Neutral interstitial cobalt in V2CoNiSi2 (P-4m2) (24-atom supercell, referenced to the pure elements) was studied in DFT (PBE), where its formation energy equals 0.24 eV. Within DFT (LDA), a neutral vacancy on the tin sublattice in cesium hexachlorostannate (Fm-3m) (cell size N_atoms = 36) is found to have a net spin magnetisation per cell of 4.002 Bohr magnetons.